DFT results

[r2SCAN] GaMgF₃ [R3m]: volume per atom = 12.9 A^3/atom
[r2SCAN+rVV10] TlCuSe [P4/nmm]: volume per atom = 22.3 A^3/atom
[r2SCAN] PdLaCa [Pnma]: volume per atom = 28.7 A^3/atom
[rev-vdW-DF2] MgLiN [P4/nmm]: volume per atom = 12.1 A^3/atom
[r2SCAN] MgLiH₃ [R3]: volume per atom = 9.6 A^3/atom
[r2SCAN] LiSi₂BO₆ [P2₁]: volume per atom = 11.3 A^3/atom
[r2SCAN+rVV10] Rb₂TeSe₂ [Imm2]: volume per atom = 33.1 A^3/atom
[r2SCAN] HgSr₃ [Cmcm]: volume per atom = 44.6 A^3/atom